A neutral Al vacancy (site 1 of 4) in BaAl4Se7 [Pc] (24-atom cell) was studied in DD-r2SCANH (remark: doubtful), where its calculated max. energy gap near E$_{F}$ equals 1.522 eV.
The (101) face of CoSn$_{2}$ (cobalt distannide) [I4/mcm, no. 140] (4.1 Å slab) was studied in vdW-DF-C09 (remark: doubtful: it includes the strain energy of another functional's geometry), where its surface formation energy equals 1.19 J/m^2.
Au substituting for Pt in YbPt2 [Fd-3m] (1 in 16) was studied in r2SCAN meta-GGA, where its cell parameter a equals 7.635 Å, its average distance from the dopant site to its 6 nearest neighbors equals 2.720 Å and its relative variation of the volume per atom equals 0.667 %.
Within r2SCAN meta-GGA, Sn2Bi10Se9O12 [Cm] (far pair) is found to have a shortest Sn–Sn distance of 5.180 Å.
Neutral interstitial hydrogen in CoPd$_{9}$Cu$_{2}$ [P4/mmm, no. 123] (supercell size: 48 atoms, reference: pure elements) was studied in r2SCAN meta-GGA (remark: not the ground state; doubtful: the cells may be in different spin or electronic states, so their differences needn't come from the stated change), where its formation energy equals -0.22 eV.
Within HISS, the (110) face of CrFeCoGa [F-43m, no. 216] (8.0 Å slab) is found to have a magnetic moment per atom of 1.53 μB/atom.
A nanosheet of MgBrAt [C2/m, no. 12] (layer number N = 1) was studied in HSE06+D3, where its electron effective mass equals 0.26 m₀.
Iridium substituting for silicon in Ba$_{3}$SiO$_{5}$ (tribarium silicate) [I4/mcm, no. 140] (1 of 4 replaced) was studied in mTASK, where its total spin magnetic moment of the cell equals 1.001 Bohr magnetons and its largest atomic spin magnetic moment equals 0.623 Bohr magnetons.
Germanium substituting for indium (site 4 of 4) in In$_{6}$NP$_{5}$ [Pmm2, no. 25] (1 of 12 replaced) was studied in r2SCAN meta-GGA (remark: doubtful), where its energy of substitution equals 1.00 eV.
ScHfRuIr [Imm2, no. 44] was studied in PET-OMat-S (machine-learned potential), where its compression modulus equals 180 GPa.
Within DFT (PBEsol), a (100) thin film of RhPt$_{2}$Zn (t$_{film}$ ≈ 8 Å, surface ∥ parent {110}_tet, Pd replacing the outermost Pt) is found to have a mean nearest-neighbour distance of 2.638 Å, a vertical height h between the lowest and highest atoms of 5.684 Å and a nearest-neighbor distance between a substituted site and the rest of the film of 2.662 Å.
Tellurium substituting for phosphorus in rock-salt yttrium monophosphide (1 of 16 replaced) was studied in r2SCAN meta-GGA, where its cell parameter a equals 5.712 Å, its average distance from the dopant site to its 6 nearest neighbors equals 2.991 Å and its relative variation of the volume per atom equals 1.647 %.
The (11-20) surface of Ga3AlPAs3 [P3m1] (5.9 Å film) was studied in HSE06 hybrid DFT, where its calculated minimum direct band gap equals 1.576 eV.
Ti6TeSe5 [Cmm2] was studied in rev-vdW-DF2 (remark: doubtful: it relaxed to a cell whose proportions differ from the given one's by over 8%), where its formation energy equals -1.05 eV/atom.
Within r2SCAN meta-GGA, a neutral nitrogen vacancy defect in Sc$_{2}$InN [Cmcm, no. 63] (supercell size: 32 atoms, reference: pure elements) is found to have a formation energy of 4.59 eV.
Within HSE06 hybrid DFT, the (10-10) face of Sc$_{3}$PtGa$_{5}$ [P-62m, no. 189] (17.2 Å slab) is found to have a work function Φ of 3.85 eV.